DFT results

Formula	Symmetry	Method	Absorption cross section per unit volume of a small sphere in water from 400 to 700 nm [μm²/μm³]	Absorption cross section per unit volume of a small sphere in water from 700 to 1350 nm [μm²/μm³]
Au2InAl	R-3m	DFT-r2SCAN	11	2.2
LaMg6Zn6	Immm	DFT-r2SCAN	10	2.6
Ca3Ag6In5	Immm	DFT-r2SCAN	23	4.2
V2MnRu	Fm-3m	DFT-r2SCAN	11	4.3
Ca2Pd3PtAl4	P-4m2	DFT-r2SCAN	34	3.1
Sc8CAs3S3	R-3m	DFT-r2SCAN	12	14
Ni2PdZn4	I4/mmm	DFT-r2SCAN	23	4.5
Sr2Zn6Ge3	P-62m	DFT-r2SCAN	8.6	4.0
Ti4CuSi4	C2/m	DFT-r2SCAN	15	5.1
CrCoRuSi	F-43m	DFT-r2SCAN	6.3	3.5
BaPb2As2	R-3m	r2SCAN+rVV10	5.8	1.4
Cu6InO8	Fm-3m	DFT-r2SCAN	16	10
Ba4MgSb3O12	Im-3m	DFT-r2SCAN	0.58	9.6
BaCaMgIn	F-43m	DFT-r2SCAN	28	6.8
InHf3N2	P63/mmc	DFT-r2SCAN	16	3.8
NiPtSi2	P21/m	DFT-r2SCAN	12	7.3
BaCaGa	C2/m	DFT-r2SCAN	34	7.6
Rh3Te8	R-3	r2SCAN+rVV10	9.0	3.0
Ta2Cu3Ge	P63/mmc	DFT-r2SCAN	16	4.1
Ca3Pt2Si4	C2/m	DFT-r2SCAN	19	7.1
Ce2EuS2F4	I4/mmm	DFT-r2SCAN	1.8	2.2
SrMgRhCu	R3m	DFT-r2SCAN	22	7.6
Ti6GeC3	P21/m	DFT-r2SCAN	14	5.6
MnIrBr6	P-31m	r2SCAN+U+rVV10	4.1	4.7